{"formula": "splitting of chemisorbed RuCl2(CO) into adsorbed RuCl(CO) and a chlorine adatom on Al-terminated RuAl(100)", "xc": "r2SCAN+rVV10//rev-vdW-DF2", "remark": "the same calculation in rev-vdW-DF2 missed its lab check", "activation barrier relative to the adsorbed reactant [eV]": 0.21}
{"formula": "OH-terminated amorphous HfO2 (6.7 OH nm⁻²)", "case": "C atom (bonded to 3 H and Si; one of 3 alike) of intact adsorbed SiMe3(NMe2), 0.84 nm⁻² coverage", "xc": "PBEsol ΔSCF on r2SCAN+rVV10 geometries", "remark": "its lab check passed, but had no case like this; one small patch, and a learned potential made the glass", "carbon 1s ionisation energy referred to the adsorbate-free surface's vacuum level after calibration against a single measured line [eV]": 289.05}
{"formula": "α-cristobalite SiO2(101) with 4.9 single silanols per nm²", "case": "etch step (*NH)(*O)2SiF + HF(g) + H2O(g) → (*NH)(*O)SiF2 + *OH + H2O(g) (HF breaking the Si-O back bond, with H2O as the proton's relay; NH in place of one of the site's O neighbours), 1.63 nm² cell", "xc": "r2SCAN+rVV10", "vibrational zero-point correction to ΔE‡ with respect to the pre-reaction adsorption complex [eV]": 0.04, "ZPE correction to the transition-state energy relative to the separated reactants [eV]": 0.23, "ΔZPE for co-adsorption of both molecules prior to reaction [eV]": 0.19, "zero-point energy correction to the reaction energy from separated reactants to separated products [eV]": 0.09}
{"formula": "isolated system of one neutral hydrogen atom and one neutral scandium atom", "case": "lowest-lying state found, taken as positive with the positive pole at Sc", "xc": "scalar-relativistic r2SCAN", "dipole at 0.05 Å internuclear separation [D]": 0.36, "dipole at 0.07 Å internuclear separation [D]": 0.51, "dipole at 0.1 Å internuclear separation [D]": 0.56, "dipole at 0.125 Å internuclear separation [D]": 0.49, "dipole at 0.15 Å internuclear separation [D]": 0.38, "dipole at 0.2 Å internuclear separation [D]": 0.33}
{"formula": "the gas-phase reaction Si(SiH3)(NMe2)3 → Si(NMe2)3 + SiH3", "xc": "ωB97M-V//PBE0-D3(BJ)", "ΔH_diss(298 K) of the bond [kJ mol⁻¹]": 331.3, "reaction Gibbs energy, Δ_rG, at T = 298 K and p = 1 bar [kJ mol⁻¹]": 280, "reaction Gibbs energy, Δ_rG, at T = 500 K and p = 1 bar [kJ mol⁻¹]": 245, "reaction Gibbs energy, Δ_rG, at T = 700 K and p = 1 bar [kJ mol⁻¹]": 211}
{"formula": "reaction 3 Al(CH3CH(CH2)CH3)3(g) + Sc(N(CH3)2)3(g) → Al3Sc(s) + 9/2 CH3CH(CH3)CH3(g) + 9/2 CH3C(CH2)CH3(g) + 3 CH3NCH2(g) + 3/2 H2(g)", "xc": "rev-vdW-DF2", "remark": "this method missed its lab check, putting depositions too far uphill", "ΔE_elec of reaction [eV]": 2.56, "Gibbs free energy change at 200 °C for gaseous reactants and products each at 1 bar [eV]": -4.70, "Gibbs free energy change at 300 °C for gaseous reactants and products each at 1 bar [eV]": -6.06, "Gibbs free energy change at 400 °C for gaseous reactants and products each at 1 bar [eV]": -7.41}
{"formula": "atomic Al adsorbed on Al-terminated Al3Ti(110)", "xc": "rev-vdW-DF2", "remark": "this method missed its lab check", "ΔE_f (reference: Al(s)) [eV]": 0.03}
{"formula": "gaseous [ZnCl2]2", "case": "name: zinc dichloride dimer", "xc": "PBE0-D3(BJ)//ωB97X-D3(BJ)", "IP_vert [eV]": 10.65}
{"formula": "NHNH adsorbed on the Ir(211) surface", "xc": "detailed balance with unit sticking on optB88-vdW//rev-vdW-DF2", "remark": "the same calculation in rev-vdW-DF2 missed its lab check on binding energies", "base-10 logarithm of the desorption rate constant in s⁻¹ at 200 °C": -13.4, "base-10 logarithm of the desorption rate constant in s⁻¹ at 300 °C": -8.1, "base-10 logarithm of the desorption rate constant in s⁻¹ at 400 °C": -4.4}
{"formula": "EtOH adsorbed on bare β-Ga2O3(010)", "case": "coverage 0.73 per nm², intact", "xc": "ωB97M-V//r2SCAN+rVV10", "remark": "the surface is metastable, as it has a lower form", "ΔE_ads (negative means binding) [eV]": -1.96}
{"formula": "Br adsorbed on clean Mo(110), coverage 3.6 nm⁻²", "case": "removal of one surface atom as Mo(g), 0.84 nm² surface cell", "xc": "RPBE//r2SCAN+rVV10", "remark": "not checked against measurements; an upper bound", "E_rem, lowest value among the sites found, any ligands sourced from the surface [eV]": 6.75}
{"formula": "amorphous Si3N4 with 4.3×10¹⁴ cm⁻² NH2 and 4.3×10¹⁴ cm⁻² NH", "case": "reaction [C2H3O2]* + TiCl4 → Cl* + [C2H3O2]TiCl3 at a full inhibitor layer of acetic acid (bound by AcOH + NH2* → C2H3O2* + NH3; 4.3 per nm²), 1.16 nm² slab cell, gas phase at 10 Pa", "xc": "transition-state theory on r2SCAN+rVV10", "remark": "not checked against measurements; its edge-sharing tetrahedra may be unusually reactive; one patch of a glass that a learned potential made; the slab has a lower form; with estimated vibrations", "log10 of the site-normalised net rate (s⁻¹) at 150 °C, parallel reactions not considered": -8.4, "log10 of the site-normalised net rate (s⁻¹) at 250 °C, parallel reactions not considered": -6.7, "log10 of the site-normalised net rate (s⁻¹) at 350 °C, parallel reactions not considered": -5.7}
{"formula": "amorphous InGaZnO4", "case": "In atom (bonded to 6 O; 3.24 Å from the defect) at interstitial H (charge -1; as a hydroxyl; nearest metals In at 2.4 Å, Zn at 2.5 Å, Ga at 2.6 Å, Zn at 2.9 Å and In at 3.0 Å)", "xc": "r2SCAN meta-GGA", "remark": "not checked against measurements; a learned potential made the glass; the structure isn't a minimum in HSE06; it may ionize in a larger cell; metals trap two of the electrons, and in HSE06 such forms are almost never as stable as charge +1; without the cell's charged background, about 0.2 eV higher per unit of positive charge; with the core hole its sign may differ", "initial-state contribution to the In 1s binding energy shift from the average over In atoms in the defect-free film [eV]": -0.25, "initial-state ΔBE(In 1s) vs. the same atom without the defect [eV]": 0.06}
{"formula": "reaction Al(CH3CH(CH2)CH3)2(iPr-amd)* → Al(CH3CH(CH2)CH3)(iPr-amd)* + CH3CH(CH2)CH3* on Al/Ni-terminated NiAl(110)", "case": "iPr-amd: N,N'-diisopropylacetamidinate", "xc": "RPBE//rev-vdW-DF2", "remark": "the reactant is unbound in this method, so this means little", "activation barrier relative to the adsorbed reactant [eV]": 1.41}
{"formula": "gas-phase oxygen transfer Ru(C2H5)Cp(CO) + N2O → RuO(C2H5)Cp(CO) + N2", "xc": "r2SCAN-D4//ωB97X-D3(BJ)", "remark": "the same calculation in ωB97M-V missed its lab check on activation energies", "enthalpy of activation at 298 K (singlet pathway, from separated reactants) [kJ mol⁻¹]": 86.4}
{"formula": "LiNi2Si", "sg": "#225", "xc": "RPBE + Boltzmann transport", "remark": "the same calculation in r2SCAN missed its lab check", "electron-phonon resistivity ρ_e-ph at T = 295 K [μΩ-cm]": 6.88, "electron-phonon resistivity ρ_e-ph at T = 373 K [μΩ-cm]": 8.96, "electron-phonon resistivity ρ_e-ph at T = 673 K [μΩ-cm]": 16.7}